First-principles data

r²SCAN gives AlInO6W (P-31c) (+2.4% (11-20) biaxial strain) a ΔE vs. the undeformed cell of 11.26 meV/atom and a mean in-plane stress σ∥ (positive = tensile) of 6.926 GPa.
GGA-PBEsol predicts that TaWMo4CuIr (Pmm2) (+1% biaxial strain in the (010) plane) has a ΔE vs. the undeformed cell of 5.113 meV/atom and a mean in-plane stress σ∥ (positive = tensile) of 5.326 GPa.